First-principles data

compound	space group	system	theory	volume [Å³/atom]
WMoO6	Imma	+1.5% uniaxial strain along [010]	DFT-PBEsol	14.1